Within r2SCAN, Hg3SnS2F6 [P-3m1] is found to have a distance to the next valence band of 0.00 eV. Within r2SCAN, Nb3Te4 [C2/m] is found to have a states at the Fermi level of 0.16 per eV per atom. Within r2SCAN, Sc4CoNi2Au [R-3m] is found to have an electrons per atom (filled shells, Sc 3d) of 1.9, a band centre from the Fermi level (filled shells, Sc 3d) of -2.09 eV, an electrons per atom (filled shells, Co 3d) of 7.9, a band centre from the Fermi level (filled shells, Co 3d) of -2.12 eV, an electrons per atom (filled shells, Ni 3d) of 8.8 and a band centre from the Fermi level (filled shells, Ni 3d) of -2.16 eV. Within r2SCAN, Sc2In3 [P4/m] is found to have a plasma frequency of 3.22 eV, a rms Fermi velocity of 3.69 ×10⁵ m/s, a resistivity times mean free path of 19.7 ×10⁻¹⁶ Ω m², a lowest plasma frequency of 3.10 eV, a highest plasma frequency of 3.44 eV and a resistivity times mean free path along best axis of 15.9 ×10⁻¹⁶ Ω m². Within HSE06, Ba3P3O10Br [P212121] is found to have a calculated band gap of 6.75 eV. Within r2SCAN, Sr2Ag3GaGe4 [P-4m2] is found to have a mean interband ε2 from 800 to 2500 nm of 22. Within r2SCAN+rVV10, Rb2FeCrSe4 [Fddd] is found to have a field gradient Vzz (Rb) of 1.33 ×10²¹ V/m², a field gradient's asymmetry (Rb) of 0.10, a quadrupole coupling size (Rb) of 4.31 MHz, a highest NQR line (Rb) of 2.16 MHz, a field gradient Vzz (Fe) of -1.63 ×10²¹ V/m² and a field gradient's asymmetry (Fe) of 0.31. The 119Sn Mössbauer spectrum of AgCrSnSe3 [Cmcm] was studied in r2SCAN, where its isomer shift against CaSnO3 or SnO2 (Sn) equals 2.75 mm/s, its quadrupole splitting (Sn) equals 1.23 mm/s, its field gradient Vzz (Sn) equals -14.7 ×10²¹ V/m² and its field gradient's asymmetry (Sn) equals 0.27. Within r2SCAN+rVV10, CaIn4SnS8 [R3m] is found to have a daylight through a 10 nm film of 78 %, a width of hyperbolic range of 0.01 eV and a mean interband ε2 from 800 to 2500 nm of 0.86. Within r2SCAN+rVV10 shifted to the HSE06 gap, GaAsS4 [P21/c] is found to have a refractive index at long wavelengths of 2.33, an electronic permittivity of 5.44, a refractive index at 589 nm of 2.45, a birefringence at long wavelengths of 0.146, a birefringence at 589 nm of 0.170 and a Abbe number of 14. Within r2SCAN, Ta2FeSi2 [C2/m] is found to have a states at the Fermi level of 0.43 per eV per atom. Hf2Sn [Pnma] was studied in r2SCAN, where its electrons per atom (filled shells, Hf 5d) equals 3.1, its band centre from the Fermi level (filled shells, Hf 5d) equals -1.73 eV, its electrons per atom (filled shells, Sn 5s) equals 1.3, its band centre from the Fermi level (filled shells, Sn 5s) equals -8.15 eV, its electrons per atom (filled shells, Sn 5p) equals 2.9 and its band centre from the Fermi level (filled shells, Sn 5p) equals -3.07 eV. Within r2SCAN, double perovskite Sr2CaIrO6 is found to have a field gradient Vzz (Sr) of -4.31 ×10²¹ V/m², a field gradient's asymmetry (Sr) of 0.27, a quadrupole coupling size (Sr) of 31.8 MHz, a highest NQR line (Sr) of 5.27 MHz, a field gradient Vzz (Ca) of 0.39 ×10²¹ V/m² and a field gradient's asymmetry (Ca) of 0.85. Within r2SCAN+rVV10, TlCl2 [I41/a] is found to have a field gradient Vzz (Cl) of 20.3 ×10²¹ V/m², a field gradient's asymmetry (Cl) of 0.10, a quadrupole coupling size (Cl) of 40.1 MHz and a highest NQR line (Cl) of 20.1 MHz. C8H20Cu4N2O18P4 [P-1] was studied in r2SCAN+rVV10 shifted to the HSE06 gap, where its refractive index at 589 nm (at 43° from c) equals 1.62, its refractive index at 589 nm (at 17° from a) equals 1.70 and its refractive index at 589 nm (at 43° from b) equals 1.73. Within r2SCAN, Ca2MgIr2Al [Ibam] (remark: metallic, and in good metals electrons carry most of the heat) is found to have a bulk over shear modulus of 2.07, a longitudinal sound speed of 4.12 km/s, a transverse sound speed of 2.24 km/s, a mean sound speed of 2.49 km/s, a Debye temperature of 271 K and a minimum lattice thermal conductivity of 0.63 W/(m K).